DFT results

Calculations on monoclinic TaVIr10 in C2/m with mBEEF yield a D(E) averaged from about 0.4 eV below to about 0.4 eV above E_F of 0.653 states/eV per atom.

Calculations on tetragonal HfNbO4 in I41md with HSE06 hybrid DFT (remark: doubtful: the run may have ended in a false, metastable or unconverged electronic or spin state) yield a D(E) averaged from about 0.4 eV below to about 0.4 eV above E_F of 0.256 states/eV per atom.